HISS predicts that a regular Si-N bond near the Si$_{3}$N$_{4}$/Si(001) interface (0.5 Å into the Si from interface 1, total charge 0, reaction: among the atoms of Si-N + HF, a step that breaks F-H and forms Si-F and N-H) (remark: one path at one site in one model; not checked against measurements) has an initial-state energy, E$_{IS}$, with the lone neutral site and HF in the gas phase as the energy zero of 0.15 eV and a ΔE$_{FS}$ vs. neutral site + HF(g) of 0.00 eV.